Simulation summary

With SCAN+rVV10, we obtain for Li substituting for Mg in Mg2Cu3Ge (P63/mmc) (1 in 12) (remark: doubtful: it includes the strain energy of another functional's geometry) a substitution energy E_sub of 0.03 eV.

With HSE, we obtain for a Zn substitutional on Ga (Zn_Ga) in GaPd5P (P4/mmm) (1 in every 4 substituted) a substitution energy E_sub of 0.49 eV.

Calculations on a Bi substitutional on As (Bi_As) (9-fold site) in Rh6SrAs4 (P-6m2) (1 in every 12 substituted) with HSE yield a substitution energy E_sub of 1.88 eV.

With SevenNet-l3i5 (machine-learned potential), we obtain for an O substitutional on N (O_N) (next to 1 Ti and 5 Zr) in ordered Zr0.75Ti0.25N (P-1) (1 in every 16 substituted) a substitution energy E_sub of -1.48 eV.

Calculations on Ga substituting for Ge in pyrochlore Lu2Ge2O7 (Fd-3m) (1 in 8) with rev-vdW-DF2 (remark: doubtful: it includes the strain energy of another functional's geometry) yield a substitution energy E_sub of 1.45 eV.

With PET-OMat-S (machine-learned potential), we obtain for a Hf substitutional on Ta (Hf_Ta) (site 3 of 3) in Ru3Ta5 (P4/mmm) (1 in every 20 substituted) a substitution energy E_sub of -0.52 eV.

With r²SCAN, we obtain for Ni substituting for Ir in Ir2Co3 (I4/mmm) (1 in 10) (remark: doubtful) a substitution energy E_sub of 0.03 eV.

With GGA-PBEsol, we obtain for a Se substitutional on Sb (Se_Sb) (next to 3 Al and 1 Ga) in AlGa6As5Sb2 (P1) (1 in every 6 substituted) (remark: doubtful) a substitution energy E_sub of -0.85 eV.

Calculations on a Sb substitutional on Nb (Sb_Nb) (site 2 of 2) in MoNb2TaS8 (P1) (1 in every 4 substituted) with r2SCAN+rVV10 yield a substitution energy E_sub of 5.14 eV.

Calculations on a Rh substitutional on Cu (Rh_Cu) in ilmenite-type VCuO3 (R-3) (1 in every 8 substituted) with r²SCAN yield a substitution energy E_sub of 1.01 eV.

Calculations on a Lu substitutional on Ru (Lu_Ru) in B20 RuSi (1 in every 16 substituted) with GGA-PBEsol yield a substitution energy E_sub of 1.00 eV.

Calculations on a Hf substitutional on Ti (Hf_Ti) (site 1 of 2) in SnTi4C2Se (P-6m2) (1 in every 16 substituted) with r²SCAN yield a substitution energy E_sub of 0.13 eV.

Calculations on a Sb substitutional on Ge (Sb_Ge) in AgPdSrGe2 (I-4m2) (1 in every 10 substituted) with r²SCAN yield a substitution energy E_sub of -0.35 eV.

Calculations on a Ru substitutional on Fe (Ru_Fe) in Fe4ScP2 (P42/mnm) (1 in every 16 substituted) with r2SCAN+rVV10 (remark: doubtful: it includes the strain energy of another functional's geometry) yield a substitution energy E_sub of -0.08 eV.

Calculations on P substituting for O (4-fold site) in La2MoO6 (I41/acd) (1 in 24) with r2SCAN+rVV10 yield a substitution energy E_sub of 8.06 eV.

With r2SCAN+SOC, we obtain for a Hf substitutional on Ti (Hf_Ti) in Al4Ti2Sc (I4/mmm) (1 in every 8 substituted) (remark: doubtful: it includes the strain energy of another functional's geometry) a substitution energy E_sub of 0.31 eV.

Calculations on Co substituting for Al in MgAl2O4 (Cmcm) (1 in 20) with HSE yield a substitution energy E_sub of 4.79 eV.

Calculations on Ir substituting for Rh in BaRh2P2 (I4/mmm) (1 in 10) with LDA (remark: doubtful: it includes the strain energy of another functional's geometry) yield a substitution energy E_sub of 0.31 eV.

With PET-OMat-S (machine-learned potential), we obtain for an Os substitutional on Ru (Os_Ru) in half-Heusler RuVSb (1 in every 8 substituted) a substitution energy E_sub of 0.39 eV.

Calculations on a Sb substitutional on Se (Sb_Se) (site 3 of 7) in ordered In0.125Ga0.875Te0.125Se0.875 (P3m1) (1 in every 21 substituted) with N12 (remark: doubtful: it includes the strain energy of another functional's geometry) yield a substitution energy E_sub of 1.79 eV.

With MACE-MPA-0 (machine-learned potential), we obtain for a Ga substitutional on Zn (Ga_Zn) in ordered ZnSnP0.5Sb1.5 (C2) (1 in every 8 substituted) a substitution energy E_sub of -0.05 eV.

With HSE, we obtain for a P substitutional on O (P_O) (site 2 of 2) in GeO2 (I-4) (1 in every 24 substituted) a substitution energy E_sub of 4.13 eV.

Calculations on a Ge substitutional on Si (Ge_Si) (site 2 of 2) in ordered Zr0.5Ti0.5PtSi (P-4m2) (1 in every 8 substituted) with LDA yield a substitution energy E_sub of 0.06 eV.

Calculations on a Zr substitutional on vanadium (Zr_V) in corundum-type V2O3 (R-3c) (1 in every 16 substituted) with HSE yield a substitution energy E_sub of -1.30 eV.

Calculations on Hg substituting for In in NaInSe2 (R-3m) (1 in 7) with GGA-PBEsol yield a substitution energy E_sub of 1.97 eV.

With GGA-PBEsol, we obtain for a B substitutional on C (B_C) (next to 3 Hf and 3 W) in WNb2Hf2C5 (R3m) (1 in every 20 substituted) a substitution energy E_sub of 0.12 eV.

With r²SCAN, we obtain for Ta substituting for Nb in Nb4FeP (P4/mcc) (1 in 16) a substitution energy E_sub of -0.02 eV.

With HSE, we obtain for a Bi substitutional on Te (Bi_Te) (site 1 of 2) in Cd7S2Se3Te2 (Cm) (1 in every 6 substituted) (remark: doubtful: it includes the strain energy of another functional's geometry) a substitution energy E_sub of 2.14 eV.

With r²SCAN, we obtain for a Si substitutional on Al (Si_Al) in B8 AlAs (1 in every 18 substituted) a substitution energy E_sub of 1.22 eV.

Calculations on a Sb substitutional on Te (Sb_Te) (site 3 of 4) in ordered ZnSe0.5Te0.5 (P3m1) (1 in every 12 substituted) with r²SCAN yield a substitution energy E_sub of 1.53 eV.

Calculations on a Cd substitutional on Pd (Cd_Pd) (site 2 of 3) in In2Cu3Pd3 (Pmmm) (1 in every 12 substituted) with GAM (remark: doubtful: it includes the strain energy of another functional's geometry) yield a substitution energy E_sub of 1.50 eV.

With HSE, we obtain for a Ni substitutional on Zn (Ni_Zn) in trirutile Ta2ZnO6 (1 in every 4 substituted) a substitution energy E_sub of -0.08 eV.